We ran DFT (r2SCAN) on intermetallic LaYNiRh [Amm2] and found that its interband ε2 (3 eV) is 14 and its interband ε2 (5 eV) is 6.8.